[GGA-PBEsol] RuWO5 in Amm2: average DOS within approximately ±0.2 eV of the Fermi level = 0.245 states/eV per atom
[r²SCAN] tetragonal BaCu2O2 in I4_1/amd, #141, +1% [100] uniaxial strain: average electron effective mass = 0.37 m_e
[r²SCAN] CsH5P2O8 in P-1, +1.5% biaxial strain in the (100) plane: average electron effective mass = 0.50 m_e
[r2SCAN+D3(BJ)] monoclinic SbGaCl6 in C2, #5: formation energy per atom = -1.15 eV/atom
[CHGNet 0.3.0 (machine-learned potential)] Mg3CdN2O in P4/mmm: cell volume per atom = 12.0 Å3/atom
[r²SCAN] trigonal Ta2PdNi3Al2 in P3m1, #156: cell volume per atom = 14.0 Å3/atom
[GGA-PBEsol] hexagonal Ba4Ta2O9 in P6_3/m, #176, -1.2% [1-100] uniaxial strain: strain energy per atom = 0.753 meV/atom, uniaxial stress (+ tensile, − compressive) = -1.158 GPa
[RPA@r2SCAN] tetragonal Pd3Al in I4/mmm, #139: formation energy per atom = -0.61 eV/atom
[MACE-MPA-0 (machine-learned potential)] trigonal Co9InSn2 in P-3m1, #164: frequency of the lowest Γ-point optical mode (negative values denote imaginary frequencies) = 50.91 cm-1
[PBEsol+D3(BJ)] CdI2-type silicon disulfide: VRH shear modulus G = 42.86 GPa, Hill-averaged Young's modulus = 103.1 GPa, elastic stiffness c11 = 223.6 GPa, elastic stiffness c12 = 46.25 GPa, elastic stiffness c13 = 13.16 GPa
[r²SCAN] tetragonal CuPdN2 in I-42d, #122: cell volume per atom = 11.8 Å3/atom
[vdW-DF2] tetragonal Sr2Au2Bi in P4/mbm, #127 (remark: doubtful: it includes the strain energy of another functional's geometry): E − E(Cmmm) = 26.83 meV/atom
[MACE-MPA-0 (machine-learned potential)] tetragonal ZrCrAl6 in P4/mmm, #123: bulk modulus B = 119 GPa
[GGA-PBEsol] monoclinic ScRhCoSi2 in C2, #5, +1% [100] uniaxial strain: cell volume per atom = 14.3 Å3/atom
[r²SCAN] wolframite-type GaTaO4 in P2/c: average electron effective mass = 0.92 m_e
[HSE] trigonal GeAs4S7 in P-3m1, #164 (remark: doubtful: it includes the strain energy of another functional's geometry): formation energy per atom = 0.01 eV/atom
[MACE-MPA-0 (machine-learned potential)] Cd3Zn4S5Se2 in R3m: formation energy per atom = -0.68 eV/atom
[r²SCAN] rhombohedral AuBiS2 in R-3m, #166, using the AgBiS2 cell parameters: mean nearest-neighbor separation = 2.787 Å, avg. NN distance at the Au site (6 neighbors) = 2.760 Å
[MACE-MPA-0+D3(BJ) (machine-learned potential)] trigonal RbTlHg2Sb2 in P-3m1, #164 (remark: without LO-TO splitting): highest-frequency Γ mode without LO–TO splitting = 139 cm-1
[GGA-PBEsol] monoclinic Co3GaAl2In in C2/m, #12, under biaxial strain of -3% in the (001) plane (remark: doubtful): strain energy per atom = 27.22 meV/atom
[SevenNet-0 (machine-learned potential)] trigonal InBPSb in P3m1, #156: cell volume per atom = 22.0 Å3/atom
[HSE12] triclinic ordered Sr0.5Ca0.5Ti2O5 in P1, #1, -3% (100) biaxial strain, out-of-plane dimension fixed: calculated min. direct gap = 5.145 eV
[r²SCAN] tetragonal LaCuSb2O7Cl in P4/mmm, #123: net spin moment = 0.09 Bohr magnetons per atom
[MACE-MPA-0 (machine-learned potential)] orthorhombic TlScO2 in Ima2, #46 (remark: without LO-TO splitting): highest-frequency Γ mode without LO–TO splitting = 659 cm-1